IrP2 (P21/c): calculated and measured properties

Band gap
- calculated, DFT (PBE): 0.74 eV
- calculated, AM05: 0.70 eV
- calculated, WC: 0.62 eV
- calculated, r2SCAN+rVV10: 0.77 eV
- calculated, DFT (LDA): 0.72 eV
- calculated, DFT (PBEsol): 0.73 eV
- calculated, CAM-B3LYP: 3.86 eV
- calculated, hybrid DFT (HSE06): 1.20 eV
- calculated, DFT (r2SCAN): 0.74 eV
- calculated, evGW0@r2SCAN: 1.36 eV
- calculated, HLE17: 0.45 eV
- calculated, evGW0: 1.24 eV
- calculated, N12: 0.65 eV
- calculated, GW (G0W0@r2SCAN): 1.18 eV
- measured: 1.1 eV (optical gap, arsenopyrite, single crystal, 295 K, contains 0.24 wt% Sn and 0.006 wt% Cu, optical absorption)
- measured: 1.0 eV (optical gap, arsenopyrite, powder, 295 K, approximate, diffuse reflectance)

Density
- calculated, r2SCAN+rVV10: 9.27 g/cm³
- calculated, hybrid DFT (HSE06): 9.368 g/cm³
- calculated, DFT (PBEsol): 9.333 g/cm³
- calculated, r2SCAN+U+rVV10: 9.27 g/cm³
- calculated, DFT (r2SCAN): 9.22 g/cm³
- measured: 9.32 g/cm³ (300 K)
- measured: 9.33 g/cm³ (arsenopyrite, 298 K)
- measured: 9.25 g/cm³ (arsenopyrite, 298 K)
- measured: 9.325 g/cm³ (x-ray)